At the r2SCAN+D3(BJ) level, VPtS4 in C2/m shows a DOS within ~0.4 eV of E_F of 0.301 states/eV per atom, a DOS spin polarization near E_F of 60.02 % and a highest spin moment of any atom of 1.162 μB.
According to r2SCAN+rVV10+SOC, A15 V3Co has a DOS within ~0.4 eV of E_F of 0.933 states/eV per atom.
According to r2SCAN+rVV10, MgLaRu in P31m has a DOS within ~0.4 eV of E_F of 0.548 states/eV per atom.
At the r²SCAN level, a Hf atom occupying a Ti lattice site in ScTiIr in P31m (substitution level 1/9) shows a DOS within ~0.4 eV of E_F of 0.972 states/eV per atom.
According to GGA-PBEsol, Al substituting for Ni (next to 6 Cu and 6 Ni) in CoNiCu2 in P3m1 (25% Al) has a DOS within ~0.4 eV of E_F of 0.702 states/eV per atom, a DOS spin polarization near E_F of -32.30 %, a total magnetic moment per cell of 7.332 μB and a highest spin moment of any atom of 1.694 μB.
At the HSE level, a neutral Ir vacancy defect in Mo6IrCu in Pm-3 (calculated in a cell of 32 atoms) shows a DOS within ~0.4 eV of E_F of 0.752 states/eV per atom.
At the rVV10 level, a Cd atom occupying a Se lattice site (site 2 of 3) in hafnium triselenide in P21/m (substitution level 1/24) shows a DOS within ~0.4 eV of E_F of 0.167 states/eV per atom.
According to AM05, a neutral Rh self-interstitial in Sr2RhPt3Si4 in P-4m2 (calculated in a cell of 30 atoms) has a DOS within ~0.4 eV of E_F of 0.474 states/eV per atom.
At the r2SCAN+rVV10+SOC level, a neutral Ge vacancy defect (site 1 of 2) in dinickel germanide in P-62m (calculated in a cell of 27 atoms) shows a DOS within ~0.4 eV of E_F of 0.710 states/eV per atom.
At the HSE level, Ca3Au2Ga7 in C2/m shows a DOS within ~0.4 eV of E_F of 0.295 states/eV per atom.
According to GGA-PBEsol, a Ga atom occupying a Si lattice site (site 1 of 2) in Nb3WSi2C6 in P3m1 (substitution level 1/6) has a DOS within ~0.4 eV of E_F of 0.426 states/eV per atom.
According to HSE, a neutral Ga vacancy defect (8-fold site) in Pd5CuGa6 in C2/m (calculated in a cell of 36 atoms) (remark: doubtful: the average over energy may be far from the value at the Fermi level itself, and can even change the other way) has a DOS within ~0.4 eV of E_F of 0.229 states/eV per atom.
At the r2SCAN+SOC level, a Be atom occupying an As lattice site in Cu3AsS4 in P-43m (substitution level 1/4) shows a DOS within ~0.4 eV of E_F of 0.460 states/eV per atom.
At the r²SCAN level, a Ga atom occupying a Si lattice site (5-fold site) in Sr2Pd4ZnSi3 in P-4m2 (Ga doping level: 6.67%) shows a DOS within ~0.4 eV of E_F of 0.474 states/eV per atom.
According to DFT-LDA, Cu substituting for Fe (next to 4 Fe and 4 Ge) in Fe2CoGe in F-43m (25% Cu) has a DOS within ~0.4 eV of E_F of 0.840 states/eV per atom, a DOS spin polarization near E_F of -40.57 %, a total magnetic moment per cell of 8.891 μB and a highest spin moment of any atom of 2.551 μB.
According to BLYP, a Si atom occupying an Al lattice site in Ca4Zn2Al in R-3m (substitution level 1/4) has a DOS within ~0.4 eV of E_F of 0.696 states/eV per atom.
At the r²SCAN level, Zr4VMo5Ir2 in Amm2 shows a DOS within ~0.4 eV of E_F of 0.761 states/eV per atom and an excess enthalpy over a mechanical mixture of P63/mmc Zr2V3Ir and P63/mmc Zr2Mo3Ir of -10.50 meV/atom.
According to GGA-PBEsol, Sb substituting for Ge in La2Rh3Ge in P63/mmc (1 in 6) has a DOS within ~0.4 eV of E_F of 0.667 states/eV per atom.
According to GGA-PBEsol, a neutral Al-on-Ga antisite defect (4-fold site) in Ba2ZnGa3Al4 in P-4m2 (calculated in a cell of 30 atoms) has a DOS within ~0.4 eV of E_F of 0.296 states/eV per atom.
According to optB88-vdW, an As atom occupying a Si lattice site (8-fold site) in BaPd6Si4 in P-6m2 (substitution level 1/12) has a DOS within ~0.4 eV of E_F of 0.432 states/eV per atom.
At the GGA-PBEsol level, YRh2Zn4 in P42/mnm shows a DOS within ~0.4 eV of E_F of 0.436 states/eV per atom.
According to r²SCAN, an Al atom occupying a Ru lattice site in B2 TiRu (substitution level 1/16) has a DOS within ~0.4 eV of E_F of 0.307 states/eV per atom.
According to r²SCAN, a neutral Cd vacancy defect in Zr5CdPb3 in P63/mcm (calculated in a cell of 36 atoms) has a DOS within ~0.4 eV of E_F of 0.737 states/eV per atom.
At the r²SCAN level, a Pb atom occupying a Sb lattice site (site 1 of 2) in Sc8BiSb5 in I-4 (substitution level 1/10) shows a DOS within ~0.4 eV of E_F of 0.938 states/eV per atom.
According to r2SCAN+rVV10, Fe4AlSi3 in P4/mmm has a DOS within ~0.4 eV of E_F of 0.451 states/eV per atom.
According to r2SCAN+rVV10, a neutral V-on-W antisite (site 2 of 2) in V2W3N5 in P-6m2 (40-atom cell) has a DOS within ~0.4 eV of E_F of 0.408 states/eV per atom.
According to GGA-PBEsol, a Bi atom occupying a Se lattice site (site 1 of 3) in Cu3SbSe4 in Pmn21 (substitution level 1/16) has a DOS within ~0.4 eV of E_F of 0.427 states/eV per atom.
At the r²SCAN level, a neutral Fe vacancy defect in LuFe2Si2 in I4/mmm (calculated in a cell of 25 atoms) (remark: doubtful) shows a DOS within ~0.4 eV of E_F of 0.573 states/eV per atom, a DOS spin polarization near E_F of -24.81 %, a total magnetic moment per cell of 5.887 μB and a highest spin moment of any atom of 1.641 μB.
At the HSE level, YTi2Rh2 in I4/mmm shows a DOS within ~0.4 eV of E_F of 0.733 states/eV per atom.
According to DFT-LDA, TiTa2Si4Ge2 in P1 has a DOS within ~0.4 eV of E_F of 0.281 states/eV per atom.
According to r²SCAN, BaCoGa4 in Pmma has a DOS within ~0.4 eV of E_F of 0.450 states/eV per atom.
At the DFT-LDA level, Mg substituting for Sn in CaGa2Sn in Pnma (1 in 8) shows a DOS within ~0.4 eV of E_F of 0.281 states/eV per atom.